First-principles data

Formula & Symmetry & System & Method & Remark & Result \\
\hline
MoZr4C5 & R-3m & - & DFT-r2SCAN & - & volume per atom 12.4 Å³/atom \\
ZnCs2O2 & I4/mmm & - & DFT-HSE06 & - & calculated bandgap 3.45 eV \\
(110)-oriented NFO surface & Imma & - & DFT-r2SCAN & may be polar & surface energy per unit area 1.47 J/m² \\
(11-20)-oriented actinium triiodide surface & P-6 & - & r2SCAN+rVV10 & - & surface energy per unit area 0.12 J/m² \\
LaC & I4/mmm & - & r2SCAN+rVV10 & - & D_calc 6.20 g/cm³; cohesive energy 5.74 eV atom⁻¹; DOS(EF) 0.701 per eV per atom \\
Sc2Ca5O8 & C2/m & - & DFT-r2SCAN & - & volume per atom 13.7 Å³/atom \\
Cu3Ag3Cs2Ge8Si6S24 & R3 & - & r2SCAN+rVV10 & - & bulk modulus 33 GPa \\
Sr4Al6O12Te & I-43m & N on O's site & r2SCAN, against HSE06's band edges & - & acceptor transition level of the dopant relative to the valence-band maximum 1.21 eV; depth of the defect's deepest level from the nearer band edge 1.21 eV \\
breyite (CaSiO3) & P-1 & - & DFT-r2SCAN & - & separation between the STH level and the top of the valence band 2.36 eV; energy gain upon hole self-trapping 0.97 eV \\
ZrCu2SiS5 & C2 & - & DFT-HSE06 & - & calculated min. direct gap 1.72 eV \\
Mn11Na4O24 & C2/m & - & r2SCAN+U & - & volume per atom 12.3 Å³/atom \\
Ga3Co11La6 & I-42m & - & r2SCAN+rVV10 & - & volume per atom 18.7 Å³/atom \\